Computed values

At the PBE+D3(BJ) level, O1-NiO2 (+1.5% biaxial strain in the (0001) plane) shows a lowest optical phonon at the zone centre (negative if imaginary) of 470.7 cm⁻¹.

According to DFT-PBE, O8 Ti3 V1 (C222) (on the lattice of NbTi3O8) (remark: doubtful) has a density of states within about 0.4 eV of the Fermi level of 0.284 states/eV per atom and a spin polarisation near the Fermi level of 93.65 %.

At the MACE-MPA-0 (machine-learned potential) level, ordered Ba0.5Ca0.5TiO3 (R3m) shows a lowest optical phonon at the zone centre (negative if imaginary) of -120.5 cm⁻¹.

At the DFT-PBE level, C3 Hf1 Si2 (P63mc) shows a volume of 12.3 Å³ per atom.